Mg_Nb in a-Ni60Nb40, averaged over the different sites / DFT (r2SCAN) (remark: not checked against measurements; a learned potential made the glass; only 2 sites gave a value; sites were chosen for an easy hop of the host's atom) / vacancy binding energy, Eb, with a neighbouring Nb vacancy (positive if attractive): 0.00 eV / Em (hop into adjacent Nb vacancy): 0.32 eV